First-principles data

| compound | symmetry | experiment | method | result |
|---|---|---|---|---|
| chalcopyrite ZnGeP2 | I-42d | a = 5.465, c = 10.709 Å (single crystal, as-grown, stoichiometric melt, X-ray diffraction) | DFT-PBE | cell parameter a 5.502 Å; lattice constant c 10.843 Å |
| Na2ZnGe2Se6 | I4/mcm | Na2ZnGe2Se6 (tetragonal): band gap 2.36 eV | LAK | calculated band-gap energy 2.01 eV |